According to PBE, orthorhombic DyReB2 (Pnma) (remark: 4f levels left out) has a calculated bandgap of 0.00 eV.

At the HSE06 level, orthorhombic CsBeF3 (Pnma) shows a calculated bandgap of 8.70 eV.

According to DD-r2SCANH with spin-orbit coupling, BiAsO4 (I41/a) has a calculated bandgap of 4.50 eV.

At the an optimally tuned hybrid with spin-orbit coupling level, rhombohedral SrMg2Br6 (R-3) shows a calculated bandgap of 7.07 eV.